Compound & Space group & Theory & Lowest optical phonon at the zone centre (negative if imaginary) [cm⁻¹] \\
\hline
tetragonal Cs$_2$GeHgSe$_4$ & I$\bar{4}$ & LDA & 22.72 \\